DFT results

manganese palladium chromium sulfide (MnPdCr4S8) (F-43m), temperature: 300
functional: Boltzmann equation in r2SCAN
average frequency-normalised phonon linewidth at 300 K (Boltzmann transport, r2SCAN): 1.27 %
coherence fraction κ_C/(κ_P + κ_C) at 300 K from r2SCAN BTE calculations: 8.83 %